Computed values

formula; symmetry; theory; result
Cd4S3Te2Zn; Cm, no. 8; MACE-MPA-0 (machine-learned potential); "G_VRH 15.80 GPa; Hill Young's modulus E_H 42.45 GPa; Poisson's ratio (Hill) 0.343; polycrystalline longitudinal sound velocity 3.635 km s⁻¹; shear sound speed (polycrystalline) 1.776 km s⁻¹; Debye temperature from elastic wave velocities 193.9 K"
ordered Si0.5Sn0.5; P63mc, no. 186; DFT-PBEsol; "G_VRH 38.47 GPa; Hill Young's modulus E_H 95.72 GPa; single-crystal elastic constant C11 119.8 GPa; single-crystal elastic constant C12 38.61 GPa; single-crystal elastic constant C13 26.75 GPa; single-crystal elastic constant C33 137.2 GPa"
CdLaPS; R-3m, no. 166; PET-MAD-S 1.6 (machine-learned potential); "G_VRH 24.27 GPa; Hill Young's modulus E_H 63.95 GPa; single-crystal elastic constant C11 94.21 GPa; single-crystal elastic constant C12 49.92 GPa; single-crystal elastic constant C13 39.46 GPa; single-crystal elastic constant C33 83.32 GPa"
Ge6SnS3Se4; Cm; MACE-MPA-0 (machine-learned potential); "G_VRH 15.46 GPa; Hill Young's modulus E_H 40.37 GPa; Poisson's ratio (Hill) 0.306; polycrystalline longitudinal sound velocity 3.345 km s⁻¹; shear sound speed (polycrystalline) 1.769 km s⁻¹; Debye temperature from elastic wave velocities 206.4 K"